When monoclinic LaSb3S6 (P21/c) is calculated with DFT (r2SCAN), the calculated bandgap energy is 1.86 eV.